At the r²SCAN level, intermetallic BaLa2In3 in P4/mmm shows a Ba 5p orbital occupancy per atom of 5.9, a band center ε_5p − EF of occupied Ba states of -14.14 eV, a La 5d orbital occupancy per atom of 2.2, a band center ε_5d − EF of occupied La states of -1.83 eV, a La 4f orbital occupancy per atom of 0.1 and a band center ε_4f − EF of occupied La states of -0.95 eV.
According to r²SCAN, the bismuth magnesium oxide Bi2MgO5 in P21/c has an incompressibility of 72 GPa.
According to r²SCAN, Ba2AlPaO6 in Fm-3m has a non-SOC r2SCAN band gap of 3.57 eV.
According to r²SCAN, intermetallic Ti2CuIn in P4/mmm has a principal component of the electric field gradient at the titanium site of 1.39 ×10²¹ V/m², a Ti quadrupolar asymmetry parameter ηQ of 0.00, an absolute value of the nuclear quadrupole coupling constant of titanium of 8.29 MHz, a highest-frequency Ti NQR line of 1.78 MHz, a principal component of the electric field gradient at the copper site of -4.31 ×10²¹ V/m² and a Cu quadrupolar asymmetry parameter ηQ of 0.00.